Simulation summary

Calculations on trigonal Mg2SSe5Zn4 in P3m1 ((0001) biaxial strain, ε = -0.8%) with GGA-PBE yield a calculated bandgap of 1.48 eV. With GGA-PBE, we obtain for monoclinic AlBiO3 in C2/m a density ρ of 7.254 g/cc, a mean nearest-neighbour distance of 1.980 Å, a unit-cell parameter a of 12.33 Å, a lattice parameter b of 3.123 Å, a unit-cell parameter c of 7.036 Å and an angle between the a and c axes of the conventional cell of 106.3 °. Experiment gives AlBiO3 (perovskite, R3c) a density of 8.201 g/cm³ (from unit-cell volume).